Crystal; Case; Theory; Remark; (+1/0) charge transition level above the VBM of amorphous In₂O₃ [eV]
Mg-on-In substitutional defect near the amorphous HfO₂/amorphous In₂O₃ heterointerface; a-In₂O₃ side of interface 1, d = 3.0 Å; TASK; "one site in one model; a metastable level in HSE06; the glass itself may hold the carrier; includes a wider rearrangement of the stack; the same calculation in HSE06 missed its lab check"; 1.10